hydrogen interstitial near the heterointerface of an amorphous La₂O₃ film on amorphous SiO₂ (3.5 Å into the amorphous SiO2 from interface 2, bonded to 1 O at charge +1, bonded to 1 Si at charge -1) was studied in HISS (remark: one site in one model; not converged with the cell's size; its depth differs with its charge; the same calculation in HSE06 missed its lab check), where its +1/-1 CTL referenced to the VBM of amorphous La₂O₃ equals 3.65 eV.